Relaxed structures from a DFT study of MoBr adsorbed on Mo/Si-terminated tetragonal MoSi2(110)

They can include metastable forms and reference structures, such as a clean host or a free molecule. Learned potentials proposed many of the starting structures, and made any amorphous part.

A slab (BrMo29Si56), relaxed in rev-vdW-DF2 with the first 42 atoms held:
86
Lattice="12.0174 0 0 -6.0044 10.4182 0 0 0 25" pbc="T T F"
Si 10.746 0.245 6
Mo 8.155 0.744 6
Si 5.564 1.243 6
Si 3.021 1.733 6
Mo 0.43 2.232 6
Si 9.857 2.732 6
Si 7.314 3.222 6
Mo 4.723 3.721 6
Si 2.132 4.22 6
Si -0.411 4.71 6
Mo -3.002 5.209 6
Si 6.424 5.708 6
Si 3.881 6.198 6
Mo 1.29 6.697 6
Si -1.301 7.197 6
Si -3.844 7.686 6
Mo 5.583 8.186 6
Si 2.992 8.685 6
Si 0.449 9.175 6
Mo -2.142 9.674 6
Si -4.733 10.173 6
Mo 0 0 8.274
Si 9.426 0.499 8.274
Si 6.884 0.989 8.274
Mo 4.293 1.488 8.274
Si 1.702 1.988 8.274
Si -0.841 2.477 8.274
Mo 8.585 2.977 8.274
Si 5.994 3.476 8.274
Si 3.451 3.966 8.274
Mo 0.86 4.465 8.274
Si -1.731 4.964 8.274
Si 7.744 5.454 8.274
Mo 5.153 5.953 8.274
Si 2.562 6.452 8.274
Si 0.019 6.942 8.274
Mo -2.572 7.441 8.274
Si 6.854 7.941 8.274
Si 4.312 8.431 8.274
Mo 1.721 8.93 8.274
Si -0.871 9.429 8.274
Si -3.413 9.919 8.274
Mo 8.159 0.741 10.516
Mo 0.434 2.219 10.502
Mo 4.723 3.734 10.508
Mo 9.009 5.191 10.509
Mo 1.291 6.696 10.546
Si -3.854 7.676 10.521
Mo 5.585 8.183 10.52
Mo -2.148 9.673 10.536
Si 10.751 0.241 10.563
Si 5.568 1.266 10.567
Si 3.018 1.737 10.565
Si 9.864 2.718 10.556
Si 7.314 3.224 10.562
Si 2.131 4.214 10.559
Si -0.415 4.705 10.568
Si 6.434 5.706 10.581
Si 3.879 6.202 10.568
Si -1.283 7.186 10.606
Si 2.989 8.685 10.581
Si 0.454 9.162 10.576
Si -4.724 10.167 10.575
Mo 4.276 1.556 12.72
Mo 8.605 2.969 12.703
Mo 0.866 4.417 12.714
Mo 5.16 5.968 12.719
Mo 6.019 10.397 12.718
Si 9.424 0.473 12.812
Si 6.958 1.045 12.847
Si 1.683 1.952 12.814
Si -0.807 2.455 12.8
Si 5.975 3.501 12.812
Si 3.467 4.006 12.799
Si -1.75 4.927 12.826
Si 2.566 6.449 12.848
Mo -2.538 7.429 12.757
Si 6.863 7.927 12.828
Si 4.33 8.433 12.813
Mo 1.701 8.954 12.755
Si -0.77 9.686 12.758
Si 7.799 5.44 12.869
Si -3.379 9.887 12.894
Si 0.119 6.795 13.061
Mo -1.176 8.233 14.566
Br -2.236 8.325 16.763

A slab (BrMo29Si56), relaxed in rev-vdW-DF2 with the first 42 atoms held:
86
Lattice="12.0174 0 0 -6.0044 10.4182 0 0 0 25" pbc="T T F"
Si 10.746 0.245 6
Mo 8.155 0.744 6
Si 5.564 1.243 6
Si 3.021 1.733 6
Mo 0.43 2.232 6
Si 9.857 2.732 6
Si 7.314 3.222 6
Mo 4.723 3.721 6
Si 2.132 4.22 6
Si -0.411 4.71 6
Mo -3.002 5.209 6
Si 6.424 5.708 6
Si 3.881 6.198 6
Mo 1.29 6.697 6
Si -1.301 7.197 6
Si -3.844 7.686 6
Mo 5.583 8.186 6
Si 2.992 8.685 6
Si 0.449 9.175 6
Mo -2.142 9.674 6
Si -4.733 10.173 6
Mo 0 0 8.274
Si 9.426 0.499 8.274
Si 6.884 0.989 8.274
Mo 4.293 1.488 8.274
Si 1.702 1.988 8.274
Si -0.841 2.477 8.274
Mo 8.585 2.977 8.274
Si 5.994 3.476 8.274
Si 3.451 3.966 8.274
Mo 0.86 4.465 8.274
Si -1.731 4.964 8.274
Si 7.744 5.454 8.274
Mo 5.153 5.953 8.274
Si 2.562 6.452 8.274
Si 0.019 6.942 8.274
Mo -2.572 7.441 8.274
Si 6.854 7.941 8.274
Si 4.312 8.431 8.274
Mo 1.721 8.93 8.274
Si -0.871 9.429 8.274
Si -3.413 9.919 8.274
Mo 8.152 0.746 10.514
Mo 0.429 2.232 10.502
Mo 4.723 3.701 10.507
Mo 9.008 5.211 10.521
Si 6.431 5.697 10.518
Mo 1.286 6.696 10.549
Mo 5.588 8.182 10.534
Mo -2.141 9.671 10.511
Si 10.747 0.264 10.562
Si 5.566 1.238 10.559
Si 3.016 1.724 10.558
Si 9.854 2.74 10.565
Si 7.302 3.22 10.579
Si 2.137 4.216 10.568
Si -0.415 4.706 10.563
Si 3.863 6.195 10.608
Si -1.301 7.195 10.575
Si -3.849 7.689 10.574
Si 2.981 8.675 10.577
Si 0.45 9.174 10.579
Si -4.728 10.171 10.562
Mo 0.03 0.043 12.71
Mo 4.295 1.478 12.709
Mo 8.572 2.99 12.72
Mo 0.84 4.427 12.709
Mo -2.585 7.446 12.723
Si 9.373 0.573 12.838
Si 6.886 0.972 12.808
Si 1.694 2.003 12.799
Si -0.827 2.465 12.809
Si 3.467 3.921 12.828
Si -1.766 4.965 12.824
Si 7.739 5.461 12.832
Mo 5.124 5.958 12.76
Si 4.308 8.696 12.765
Mo 1.742 8.944 12.755
Si -0.891 9.435 12.809
Si -3.401 9.911 12.816
Si 5.95 3.488 12.851
Si 0.002 6.932 12.86
Si 6.82 7.927 12.882
Si 2.401 6.355 13.066
Mo 4.136 7.191 14.571
Br 5.147 6.872 16.769

A slab (BrMo29Si56), relaxed in rev-vdW-DF2 with the first 42 atoms held:
86
Lattice="12.0174 0 0 -6.0044 10.4182 0 0 0 25" pbc="T T F"
Si 10.746 0.245 6
Mo 8.155 0.744 6
Si 5.564 1.243 6
Si 3.021 1.733 6
Mo 0.43 2.232 6
Si 9.857 2.732 6
Si 7.314 3.222 6
Mo 4.723 3.721 6
Si 2.132 4.22 6
Si -0.411 4.71 6
Mo -3.002 5.209 6
Si 6.424 5.708 6
Si 3.881 6.198 6
Mo 1.29 6.697 6
Si -1.301 7.197 6
Si -3.844 7.686 6
Mo 5.583 8.186 6
Si 2.992 8.685 6
Si 0.449 9.175 6
Mo -2.142 9.674 6
Si -4.733 10.173 6
Mo 0 0 8.274
Si 9.426 0.499 8.274
Si 6.884 0.989 8.274
Mo 4.293 1.488 8.274
Si 1.702 1.988 8.274
Si -0.841 2.477 8.274
Mo 8.585 2.977 8.274
Si 5.994 3.476 8.274
Si 3.451 3.966 8.274
Mo 0.86 4.465 8.274
Si -1.731 4.964 8.274
Si 7.744 5.454 8.274
Mo 5.153 5.953 8.274
Si 2.562 6.452 8.274
Si 0.019 6.942 8.274
Mo -2.572 7.441 8.274
Si 6.854 7.941 8.274
Si 4.312 8.431 8.274
Mo 1.721 8.93 8.274
Si -0.871 9.429 8.274
Si -3.413 9.919 8.274
Mo 8.154 0.759 10.499
Mo 0.428 2.244 10.528
Mo 4.726 3.719 10.537
Mo -3.003 5.21 10.52
Si 6.428 5.717 10.545
Mo 5.586 8.201 10.51
Mo -2.142 9.658 10.503
Si 10.742 0.258 10.553
Si 5.57 1.237 10.561
Si 3.019 1.708 10.562
Si 9.854 2.734 10.563
Si 7.305 3.228 10.58
Si 2.132 4.225 10.587
Si -0.409 4.71 10.589
Si 3.873 6.205 10.593
Mo 1.29 6.689 10.552
Si -1.3 7.191 10.566
Si -3.854 7.686 10.577
Si 2.996 8.7 10.561
Si 0.447 9.183 10.555
Si -4.732 10.166 10.558
Mo 12.005 0.005 12.699
Mo 4.308 1.413 12.711
Mo 8.584 2.996 12.718
Mo -2.577 7.425 12.715
Mo 1.715 8.993 12.705
Si 9.403 0.523 12.799
Si 6.904 1.031 12.809
Si 1.649 1.911 12.835
Si -0.831 2.496 12.819
Si 3.408 3.711 12.765
Mo 0.89 4.44 12.815
Si -1.748 4.95 12.816
Si 7.732 5.467 12.827
Mo 5.104 5.946 12.759
Si 0 6.977 12.838
Si 4.348 8.472 12.84
Si -0.887 9.392 12.808
Si -3.395 9.889 12.812
Si 5.973 3.495 12.917
Si 2.497 6.657 12.909
Si 6.803 7.935 12.862
Mo 3.456 5.232 14.51
Br 1.101 4.595 15.518

A slab (BrMo29Si56), relaxed in rev-vdW-DF2 with the first 42 atoms held:
86
Lattice="12.0174 0 0 -6.0044 10.4182 0 0 0 25" pbc="T T F"
Si 10.746 0.245 6
Mo 8.155 0.744 6
Si 5.564 1.243 6
Si 3.021 1.733 6
Mo 0.43 2.232 6
Si 9.857 2.732 6
Si 7.314 3.222 6
Mo 4.723 3.721 6
Si 2.132 4.22 6
Si -0.411 4.71 6
Mo -3.002 5.209 6
Si 6.424 5.708 6
Si 3.881 6.198 6
Mo 1.29 6.697 6
Si -1.301 7.197 6
Si -3.844 7.686 6
Mo 5.583 8.186 6
Si 2.992 8.685 6
Si 0.449 9.175 6
Mo -2.142 9.674 6
Si -4.733 10.173 6
Mo 0 0 8.274
Si 9.426 0.499 8.274
Si 6.884 0.989 8.274
Mo 4.293 1.488 8.274
Si 1.702 1.988 8.274
Si -0.841 2.477 8.274
Mo 8.585 2.977 8.274
Si 5.994 3.476 8.274
Si 3.451 3.966 8.274
Mo 0.86 4.465 8.274
Si -1.731 4.964 8.274
Si 7.744 5.454 8.274
Mo 5.153 5.953 8.274
Si 2.562 6.452 8.274
Si 0.019 6.942 8.274
Mo -2.572 7.441 8.274
Si 6.854 7.941 8.274
Si 4.312 8.431 8.274
Mo 1.721 8.93 8.274
Si -0.871 9.429 8.274
Si -3.413 9.919 8.274
Mo 8.16 0.754 10.519
Mo 0.428 2.237 10.525
Mo 4.722 3.736 10.508
Mo 9.012 5.212 10.516
Mo 1.308 6.684 10.51
Si -1.337 7.235 10.523
Mo 5.577 8.19 10.521
Si 2.996 8.697 10.536
Mo -2.156 9.68 10.518
Si 10.738 0.247 10.585
Si 5.557 1.237 10.583
Si 3.024 1.74 10.565
Si 9.854 2.725 10.57
Si 7.305 3.23 10.558
Si 2.142 4.212 10.582
Si -0.417 4.675 10.573
Si 6.426 5.713 10.563
Si 3.886 6.205 10.556
Si -3.849 7.692 10.589
Si 0.426 9.188 10.618
Si -4.729 10.174 10.564
Si -0.125 6.714 12.544
Mo 4.288 1.534 12.732
Mo 8.559 2.975 12.706
Mo 5.157 5.988 12.713
Mo -5.996 10.408 12.717
Si 6.891 1.005 12.823
Si 1.685 1.951 12.804
Si -0.817 2.453 12.838
Si 5.972 3.509 12.813
Si 3.494 3.999 12.831
Mo 0.885 4.442 12.795
Si 7.763 5.486 12.815
Si 2.584 6.484 12.813
Mo -2.532 7.409 12.76
Si 6.842 7.952 12.815
Si 4.299 8.461 12.836
Mo 1.658 8.894 12.784
Si -3.364 9.905 12.834
Si 9.366 0.501 12.877
Si -1.821 4.892 12.861
Si -0.943 9.674 13.488
Mo 0.259 7.826 14.499
Br 0.738 5.397 15.502
